DFT results

Li2Pd3Ge [P-3m1]
functional: r2SCAN
ratio of absorption cross-section to particle volume for a small sphere suspended in water at wavelengths of 400 to 700 nm: 25 μm²/μm³
ratio of absorption cross-section to particle volume for a small sphere suspended in water at wavelengths of 700 to 1350 nm: 4.9 μm²/μm³

Ba2Ge2Bi [No. 127]
functional: r2SCAN+rVV10
ratio of absorption cross-section to particle volume for a small sphere suspended in water at wavelengths of 400 to 700 nm: 18 μm²/μm³
ratio of absorption cross-section to particle volume for a small sphere suspended in water at wavelengths of 700 to 1350 nm: 5.8 μm²/μm³

Co-Ir-Ga compound Co4IrGa5 [No. 123]
functional: r2SCAN
ratio of absorption cross-section to particle volume for a small sphere suspended in water at wavelengths of 400 to 700 nm: 17 μm²/μm³
ratio of absorption cross-section to particle volume for a small sphere suspended in water at wavelengths of 700 to 1350 nm: 6.8 μm²/μm³

Sc-Pd-In-Al compound Sc4PdInAl2 [No. 166]
functional: r2SCAN
ratio of absorption cross-section to particle volume for a small sphere suspended in water at wavelengths of 400 to 700 nm: 17 μm²/μm³
ratio of absorption cross-section to particle volume for a small sphere suspended in water at wavelengths of 700 to 1350 nm: 6.1 μm²/μm³

LaPdAl [Pnma]
functional: r2SCAN
ratio of absorption cross-section to particle volume for a small sphere suspended in water at wavelengths of 400 to 700 nm: 18 μm²/μm³
ratio of absorption cross-section to particle volume for a small sphere suspended in water at wavelengths of 700 to 1350 nm: 4.4 μm²/μm³

Ho4RhCd [F-43m]
functional: r2SCAN
ratio of absorption cross-section to particle volume for a small sphere suspended in water at wavelengths of 400 to 700 nm: 15 μm²/μm³
ratio of absorption cross-section to particle volume for a small sphere suspended in water at wavelengths of 700 to 1350 nm: 5.8 μm²/μm³

Y-Bi compound YBi2 [No. 140]
functional: r2SCAN+rVV10
ratio of absorption cross-section to particle volume for a small sphere suspended in water at wavelengths of 400 to 700 nm: 14 μm²/μm³
ratio of absorption cross-section to particle volume for a small sphere suspended in water at wavelengths of 700 to 1350 nm: 5.3 μm²/μm³

calcium nickel tantalum nitride (CaNiTa2N4) [No. 63]
functional: r2SCAN
ratio of absorption cross-section to particle volume for a small sphere suspended in water at wavelengths of 400 to 700 nm: 10 μm²/μm³
ratio of absorption cross-section to particle volume for a small sphere suspended in water at wavelengths of 700 to 1350 nm: 6.2 μm²/μm³

Nb6Mo2Ga [P-3m1]
functional: r2SCAN
ratio of absorption cross-section to particle volume for a small sphere suspended in water at wavelengths of 400 to 700 nm: 11 μm²/μm³
ratio of absorption cross-section to particle volume for a small sphere suspended in water at wavelengths of 700 to 1350 nm: 2.8 μm²/μm³

Y6SbP2S3 [No. 12]
functional: r2SCAN
ratio of absorption cross-section to particle volume for a small sphere suspended in water at wavelengths of 400 to 700 nm: 12 μm²/μm³
ratio of absorption cross-section to particle volume for a small sphere suspended in water at wavelengths of 700 to 1350 nm: 24 μm²/μm³

magnesium ruthenium silicide (MgRu2Si) [No. 63]
functional: r2SCAN
ratio of absorption cross-section to particle volume for a small sphere suspended in water at wavelengths of 400 to 700 nm: 18 μm²/μm³
ratio of absorption cross-section to particle volume for a small sphere suspended in water at wavelengths of 700 to 1350 nm: 4.0 μm²/μm³

nickel zinc silicide (NiZnSi) [No. 62]
functional: r2SCAN
ratio of absorption cross-section to particle volume for a small sphere suspended in water at wavelengths of 400 to 700 nm: 13 μm²/μm³
ratio of absorption cross-section to particle volume for a small sphere suspended in water at wavelengths of 700 to 1350 nm: 4.9 μm²/μm³

Sc-Pt-Cu compound Sc2Pt3Cu2 [No. 12]
functional: r2SCAN
ratio of absorption cross-section to particle volume for a small sphere suspended in water at wavelengths of 400 to 700 nm: 19 μm²/μm³
ratio of absorption cross-section to particle volume for a small sphere suspended in water at wavelengths of 700 to 1350 nm: 5.5 μm²/μm³

ordered Hf0.75Ti0.25 [No. 44]
functional: r2SCAN
ratio of absorption cross-section to particle volume for a small sphere suspended in water at wavelengths of 400 to 700 nm: 12 μm²/μm³
ratio of absorption cross-section to particle volume for a small sphere suspended in water at wavelengths of 700 to 1350 nm: 4.2 μm²/μm³

nickel platinum oxide (NiPtO2) [No. 166]
functional: r2SCAN+U
ratio of absorption cross-section to particle volume for a small sphere suspended in water at wavelengths of 400 to 700 nm: 32 μm²/μm³
ratio of absorption cross-section to particle volume for a small sphere suspended in water at wavelengths of 700 to 1350 nm: 11 μm²/μm³

Sc-Pt-Ga compound Sc5Pt2Ga5 [No. 12]
functional: r2SCAN
ratio of absorption cross-section to particle volume for a small sphere suspended in water at wavelengths of 400 to 700 nm: 15 μm²/μm³
ratio of absorption cross-section to particle volume for a small sphere suspended in water at wavelengths of 700 to 1350 nm: 5.0 μm²/μm³

scandium nickel silicide (Sc3Ni7Si4) [No. 12]
functional: r2SCAN
ratio of absorption cross-section to particle volume for a small sphere suspended in water at wavelengths of 400 to 700 nm: 16 μm²/μm³
ratio of absorption cross-section to particle volume for a small sphere suspended in water at wavelengths of 700 to 1350 nm: 5.4 μm²/μm³

La-Au-Zn compound La2Au3Zn6 [No. 189]
functional: r2SCAN
ratio of absorption cross-section to particle volume for a small sphere suspended in water at wavelengths of 400 to 700 nm: 17 μm²/μm³
ratio of absorption cross-section to particle volume for a small sphere suspended in water at wavelengths of 700 to 1350 nm: 3.8 μm²/μm³

Ta-Mo compound Ta7Mo [No. 166]
functional: r2SCAN
ratio of absorption cross-section to particle volume for a small sphere suspended in water at wavelengths of 400 to 700 nm: 16 μm²/μm³
ratio of absorption cross-section to particle volume for a small sphere suspended in water at wavelengths of 700 to 1350 nm: 4.6 μm²/μm³

Pd-Cu-Au compound Pd3Cu4Au2 [No. 12]
functional: r2SCAN
ratio of absorption cross-section to particle volume for a small sphere suspended in water at wavelengths of 400 to 700 nm: 21 μm²/μm³
ratio of absorption cross-section to particle volume for a small sphere suspended in water at wavelengths of 700 to 1350 nm: 4.7 μm²/μm³

zinc gallium aluminum arsenide (ZnGa2AlAs4) [No. 121]
functional: r2SCAN
ratio of absorption cross-section to particle volume for a small sphere suspended in water at wavelengths of 400 to 700 nm: 4.6 μm²/μm³
ratio of absorption cross-section to particle volume for a small sphere suspended in water at wavelengths of 700 to 1350 nm: 17 μm²/μm³

Ca2GaSi3 [Imm2]
functional: r2SCAN
ratio of absorption cross-section to particle volume for a small sphere suspended in water at wavelengths of 400 to 700 nm: 18 μm²/μm³
ratio of absorption cross-section to particle volume for a small sphere suspended in water at wavelengths of 700 to 1350 nm: 7.1 μm²/μm³

Ba-Au-Zn compound Ba2AuZn [No. 123]
functional: r2SCAN
ratio of absorption cross-section to particle volume for a small sphere suspended in water at wavelengths of 400 to 700 nm: 41 μm²/μm³
ratio of absorption cross-section to particle volume for a small sphere suspended in water at wavelengths of 700 to 1350 nm: 9.1 μm²/μm³

strontium rhodium zinc germanide (Sr2RhZn3Ge4) [No. 115]
functional: r2SCAN
ratio of absorption cross-section to particle volume for a small sphere suspended in water at wavelengths of 400 to 700 nm: 20 μm²/μm³
ratio of absorption cross-section to particle volume for a small sphere suspended in water at wavelengths of 700 to 1350 nm: 5.8 μm²/μm³